Simulation summary

Calculations on TiRuNi$_2$Si$_8$ (No. 10) (at 6 GPa) with GGA-PBEsol yield an atomic volume of 14 Å^3/atom. Calculations on MnNiP (No. 189) (+1.6% biaxial strain in the (0001) plane) with GGA-PBE yield an average DOS within approximately ±0.2 eV of the Fermi level of 0.710 states/eV per atom, a spin polarization near the Fermi level of -58.85 %, a largest local magnetic moment (spin contribution) of 2.360 μ_B, an E$_{strain}$ of 5.379 meV per atom and a mean in-plane stress (negative in compression) of 4.224 GPa. With r²SCAN, we obtain for Pt$_7$PdGeSi$_7$ (No. 6) a d$_{min}$(Si–first shell) of 2.405 angstrom and a maximum first-shell Si–neighbour separation r$_{max}$ of 2.908 angstrom. Calculations on Ba2RuPbO6 (P4/mmm) with GGA-PBEsol yield a bulk modulus B of 110 GPa. Calculations on MgZnNBr (No. 160) (at 0.5 GPa) with r2SCAN+D3(BJ) yield a volumetric strain of -0.632 %. Calculations on Ga$_2$BAs$_2$Sb (No. 8) with PBE+D3 yield an atomic volume of 22 Å^3/atom. Calculations on SbTaBi$_2$F$_2$ (No. 187) with SevenNet-l3i5 (machine-learned potential) (remark: doubtful: it includes the strain energy of another functional's geometry) yield a formation energy per atom of -0.6 eV/atom. With rev-vdW-DF2, we obtain for In2AsBr (No. 187) a unit cell dimension a of 4.315 angstrom, a c-axis length of 18.51 angstrom, a ρ$_{calc}$ of 4.278 g/cm3 and an avg. NN distance r$_{NN}$ of 2.794 angstrom.